Computed values

Formula	Space group	Functional	Mean atomic volume [Å³/atom]
La₆SiP₂S₃	#12	r2SCAN+rVV10	27.0